DFT results

CoCuBe2 in I4/mmm was studied in DFT (PBEsol), where its calculated density equals 6.59 g/cm3 and its DOS at the Fermi level equals 0.49 per eV per atom.
Within r²SCAN+rVV10, Li2VO2N in C2/m is found to have a calculated density of 2.86 g/cm3, an energy relative to competing phases of 26 meV atom⁻¹ and a cohesive energy of 5.15 eV/atom.
Within r²SCAN+rVV10, K3Pd2AuH7 in P2/m is found to have a calculated density of 4.91 g/cm3, an energy relative to competing phases of 32 meV atom⁻¹, a cohesive energy of 2.72 eV/atom and a DOS at the Fermi level of 0.06 per eV per atom.
YScAl2C2O2 in R-3m was studied in DFT (r2SCAN), where its calculated density equals 4.07 g/cm3, its energy relative to competing phases equals 76 meV atom⁻¹ and its cohesive energy equals 6.36 eV/atom.